Computed values

Formula; Symmetry; System; Method; Remark; ΔH_f [eV/atom]
Ge3As4; P63/m; -; DFT-r2SCAN; -; 0.2
Cs2AgBiCl6; P4/mmm; -; DFT-PBEsol; -; -1.3
C1 Na6 Te1; Pmmm; -; DFT-PBEsol; -; 0.3
Cl6 Cs1 Rb1 Sn2; P4/mmm; -; PW91; doubtful: it includes the strain energy of another functional's geometry; -1.5
O7 Te1 Zr4; Pmm2; -; DFT-r2SCAN; doubtful: it includes the strain energy of another functional's geometry; -3.3
Cu2 In1 O4 Sc1; P-3m1; -; MACE-MPA-0 (machine-learned potential); -; -1.9
MgCd3F8; Immm; -; DFT-PBE; -; -2.5
Bi1 Na1 O6 Zr2; P4mm; -; DFT-PBE; doubtful; -2.5
WTa7; P2/m; -; PET-OMat-S (machine-learned potential); -; 0.0
Ba1 O6 Pb1 Zr2; I4mm; -; revTPSS; -; -2.9
Sn2CSi5; Cmm2; -; PET-OMat-S (machine-learned potential); -; 0.3
W6Mo; Fmmm; -; PET-OMat-S (machine-learned potential); -; 0.0
Hf3MoN4; Imm2; -; rVV10; doubtful: it includes the strain energy of another functional's geometry; -1.3
GST124; -; 2D sheet; DFT-PBE; -; -0.1
Hf2 O6 Sb1 Tl1; Amm2; -; MACE-MPA-0 (machine-learned potential); -; -2.6
O6 Sn1 Sr2 Ti1; P4/mmm; -; DFT-PBEsol; -; -2.8